compound; case; method; remark; result
amorphous HfO2 with 6.7 OH per nm²; "reaction O-H* + HfI4 → O-HfI3* + HI at a full inhibitor layer of aniline (bound by aniline + OH* → C6H6N* + H2O; 4.2 per nm²), less one molecule per cell,, 1.19 nm² cell, gas at 10 Pa"; transition-state theory on HSE06-D3(BJ)//r2SCAN+rVV10; "not checked against measurements; one patch of a glass that a learned potential made; with estimated vibrations"; "log10 of the net turnover frequency in s⁻¹ at 150 °C, neglecting competing reactions 2.7; log10 of the net turnover frequency in s⁻¹ at 250 °C, neglecting competing reactions 1.9; log10 of the net turnover frequency in s⁻¹ at 350 °C, neglecting competing reactions 1.3"
amorphous Si3N4 film surface with NH2 and NH site densities of 4.3 and 4.3 nm⁻², respectively; reaction N-H* + Hf(NEtMe)4 → N-Hf(NEtMe)3* + HNEtMe (Hf(NEtMe)4 = tetrakis(ethylmethylamido)hafnium), 2.33 nm² cell, gas at 10 Pa; transition-state theory on r2SCAN+rVV10; "this method missed its lab check on sticking probabilities; its edge-sharing tetrahedra may be unusually reactive; one patch of a glass that a learned potential made; the slab has a lower form"; "log10 of the net turnover frequency in s⁻¹ at 150 °C, neglecting competing reactions 3.8; log10 of the net turnover frequency in s⁻¹ at 250 °C, neglecting competing reactions 2.3; log10 of the net turnover frequency in s⁻¹ at 350 °C, neglecting competing reactions 1.2; log10 of the net turnover frequency in s⁻¹ at 450 °C, neglecting competing reactions 0.4"